## BaNb2V2O11 (barium niobium vanadium oxide) in R-3m, No. 166
DFT (r2SCAN) results
mean electronic permittivity: 4.43

## ZnBeTe2 (zinc beryllium telluride) in Cm, No. 8
r2SCAN+rVV10 and r2SCAN results
elastic constant (C44): 30.7 GPa
elastic constant (C55): 37.3 GPa
elastic constant (C66): 27.2 GPa
elastic constant (C15): 11.8 GPa
elastic constant (C25): -4.7 GPa
elastic constant (C35): -3.5 GPa

## rutile MnF2 in P42/mnm, No. 136
r2SCAN+U and HSE06 results
highest polar longitudinal frequency: 495 cm-1

## AgZn3(CO3)4 in C2
DFT (r2SCAN) results
remark: without LO-TO splitting
top optical phonon: 1507 cm⁻¹

## MgMoTeO6 in P21212, No. 18, p-type carriers
r2SCAN+SOC results
Seebeck coefficient at 300 K (doping 1e+18 per cm³): 784 μV/K
Seebeck coefficient at 300 K (doping 1e+19 per cm³): 586 μV/K
Seebeck coefficient at 300 K (doping 1e+20 per cm³): 388 μV/K
Seebeck coefficient at 300 K (doping 1e+21 per cm³): 196 μV/K

## BaYS2F in P4/mmm, No. 123, conduction electrons
r2SCAN+SOC results
Seebeck coefficient at 900 K (doping 1e+18 per cm³): -555 μV/K
Seebeck coefficient at 900 K (doping 1e+19 per cm³): -359 μV/K
Seebeck coefficient at 900 K (doping 1e+20 per cm³): -177 μV/K

## Cu2BeSiS4 in I-42m, No. 121
r2SCAN+SOC results
undoped conductivity over relaxation time (a, 900 K): 0.00015 ×10¹⁸ per Ω m s
undoped conductivity over relaxation time (c, 900 K): 7.3e-05 ×10¹⁸ per Ω m s

## Sb2Te3 in C2/m, No. 12
r2SCAN+SOC results
remark: The undoped crystal's own electrons and holes change the coefficient by 10 μV/K or more up to 10¹⁹ per cm³ at 600 K and up to 10²⁰ at 900 K, and the second set's often at heavier doping and lower temperature too. Those values, of which some even have their sign reversed, hang on the gap, and on giving electrons and holes the same relaxation time. r2SCAN usually makes a gap too narrow. HSE06 gives these bands a gap of 0.38 eV
undoped Seebeck coefficient with scattering by density of states (300 K): -8 μV/K
undoped Seebeck coefficient with scattering by density of states (600 K): -31 μV/K
undoped Seebeck coefficient with scattering by density of states (900 K): -55 μV/K

## RbCO2N5 in Cc, electrons
HSE06+SOC results
remark: The electrons are so heavy that they may hop rather than move in bands, which the calculation assumes
Seebeck coefficient at 900 K (doping 1e+18 per cm³): -825 μV/K
Seebeck coefficient at 900 K (doping 1e+19 per cm³): -627 μV/K
Seebeck coefficient at 900 K (doping 1e+20 per cm³): -428 μV/K
Seebeck coefficient at 900 K (doping 1e+21 per cm³): -225 μV/K

## SrHf(AsO4)2 in C2/m, No. 12, conduction electrons
HSE06+SOC results
Seebeck coefficient at 600 K (doping 1e+18 per cm³): -627 μV/K
Seebeck coefficient at 600 K (doping 1e+19 per cm³): -430 μV/K
Seebeck coefficient at 600 K (doping 1e+20 per cm³): -237 μV/K
Seebeck coefficient at 600 K (doping 1e+21 per cm³): -72 μV/K

## CuSbO3F in P-1, No. 2, at 300 K
DFT (r2SCAN) results
frequency below which heat is carried (50%): 59 cm-1
frequency below which heat is carried (90%): 188 cm-1

## scacchite (MnCl2) in R-3m, No. 166, at 300 K
r2SCAN+U+rVV10 results
lattice thermal conductivity (a): 5.7 W/(m K)
lattice thermal conductivity (b): 5.7 W/(m K)
lattice thermal conductivity (c): 1.1 W/(m K)